1. BaPd5As2 in Immm, (110) surface: RPBE surface energy γ 0.52 J/m2
2. Ni5 Pd7 in C2/m, No. 12, (40-3) slab: r2SCAN surface energy γ 1.59 J/m2
3. O4 Pt1 Sn1 in P2/m, No. 10, (20-1) slab: r2SCAN (remark: may be polar) surface energy γ 1.53 J/m2
4. Al12 O24 Se2 Sr7 Zn1 in R3m, No. 160, (10-11) slab: r2SCAN (remark: may be polar) surface energy γ 1.32 J/m2
5. YAu3(NO2)4(NO3)16 in P-1, (10-1) surface: r²SCAN+rVV10 surface energy γ 0.25 J/m2
6. Ca4Zr3TiO12 in I4mm, (001) surface: r²SCAN+rVV10 (remark: may be polar) surface energy γ 1.25 J/m2
7. Nd1 Ni1 Ru1 in Imma, No. 74, (011) slab: r2SCAN surface energy γ 1.46 J/m2
8. Ir1 P1 Se1 in P213, No. 198, (111) slab: r2SCAN (remark: may be polar) surface energy γ 1.81 J/m2
9. spinel CdIn2S4, (310) slab: r²SCAN+rVV10 surface energy γ 0.68 J/m2
10. Al3 Co4 Fe1 in P4/mmm, No. 123, (111) slab: r2SCAN surface energy γ 2.57 J/m2
11. H2 O1 Sr1 in P4/nmm, No. 129, (101) slab: r2SCAN surface energy γ 0.46 J/m2
12. diopside (CaMgSi2O6) in C2/c, (110) surface: r2SCAN surface energy γ 1.06 J/m2